Q: What does optB88-vdW//r²SCAN+rVV10 give for the reaction Hf(NEtMe)4 → Hf(NEtMe)3* + NEtMe* (Hf(NEtMe)4 = tetrakis(ethylmethylamido)hafnium) at a full inhibitor layer of acetylacetone (enol) (bound by Hacac → C5H7O2* + ½ H2; 2.7 per nm²) on bare Cu(111) slab (1.48 nm² cell) (remark: not checked against measurements; a product has no bond to the surface, and might desorb; includes a rearrangement of the surface; the inhibitors move aside, over an unknown barrier)?
A: The final-state energy with products adsorbed, relative to reactants at infinite separation is -1.99 eV.

Task: estimate the rev-vdW-DF2 result for the reaction SiClN(CH3)2* → SiN(CH3)2* + Cl* on Si-terminated C54-TiSi2(111) (remark: not checked against measurements).
Answer: Δ<sub>r</sub>E for separately adsorbed species 0.33 eV

Task: estimate the RPBE//rev-vdW-DF2 result for the reaction of adsorbed NH<sub>3</sub> with adsorbed O to form adsorbed NH<sub>2</sub> and adsorbed OH on the Al-terminated (001) surface of θ-phase CuAl<sub>2</sub> (remark: not checked against measurements).
Answer: Δ<sub>r</sub>E for separately adsorbed species 0.36 eV

Task: estimate the optB88-vdW//rev-vdW-DF2 result for the reaction Al(CH3)3* + MoO2Cl2* → Al(CH3)3Cl* + MoO2Cl* on Mo(321) (remark: this method puts whole depositions too far uphill).
Answer: Δ<sub>r</sub>E for separately adsorbed species 0.66 eV